When a neutral missing Ni atom (3-fold site) in titanium niobium nickel germanide (Ti4NbNi3Ge4) (space group Pm) (24-atom host supercell) is calculated with HSE06, the mean density of states in a window of roughly ±0.4 eV centred on E_F is 0.485 states/eV per atom.
When a neutral missing Pt atom (site 5 of 5) in W-Pt-Pd compound WPt14Pd (space group P4/mmm) (32-atom host supercell) is calculated with r²SCAN, the mean density of states in a window of roughly ±0.4 eV centred on E_F is 1.105 states/eV per atom.
When substitutional Zr on the Ba site (site 2 of 2) in barium copper phosphide (Ba3Cu4P4) (space group P-3m1) (substituted fraction x = 1/9) is calculated with vdW-DF3-opt2, the mean density of states in a window of roughly ±0.4 eV centred on E_F is 0.364 states/eV per atom.
When substitutional Ti on the Nb site in Nb-Rh-Zn compound Nb2Rh9Zn (space group P4/mmm) (x_Ti = 12.5%) is calculated with optB88-vdW, the mean density of states in a window of roughly ±0.4 eV centred on E_F is 0.877 states/eV per atom.
We ran r2SCAN+rVV10 on Sr substituting for La in La2FeZnO6 (space group R-3) (1 in 8) (remark: doubtful: the cells may differ in a second way, such as a distortion that only some of them made, so their differences needn't come from the stated change) and found that its mean density of states in a window of roughly ±0.4 eV centred on E_F is 0.139 states/eV per atom and its spin polarization around the Fermi energy is 2.46 %.
When Ti2WSeTe5 (space group Cm) is calculated with rVV10, the mean density of states in a window of roughly ±0.4 eV centred on E_F is 0.795 states/eV per atom.
When the Mg-Ti-Ir-Rh compound MgTiIrRh (space group F-43m) is calculated with SCAN+rVV10, the mean density of states in a window of roughly ±0.4 eV centred on E_F is 0.203 states/eV per atom.
We ran PBEsol on a neutral W antisite on the Ge site in tungsten germanide (W3Ge) (space group Pm-3n) (32-atom host supercell) and found that its mean density of states in a window of roughly ±0.4 eV centred on E_F is 0.525 states/eV per atom.
We ran HSE06 on lanthanum rhodium antimonide (LaRhSb2) (space group C2/m) and found that its mean density of states in a window of roughly ±0.4 eV centred on E_F is 0.598 states/eV per atom.
We ran LDA on Ni substituting for Cr (site 1 of 2) in MoCrC2 (space group P-3m1) (1 in 8) and found that its mean density of states in a window of roughly ±0.4 eV centred on E_F is 0.537 states/eV per atom.
We ran HSE06 on Ba substituting for La in MgLaRhGe2 (space group I-4m2) (1 in 5) and found that its mean density of states in a window of roughly ±0.4 eV centred on E_F is 0.411 states/eV per atom.
When a neutral O vacancy in K2LaRuO6 (space group Fm-3m) (30-atom cell) is calculated with PBEsol, the mean density of states in a window of roughly ±0.4 eV centred on E_F is 0.552 states/eV per atom.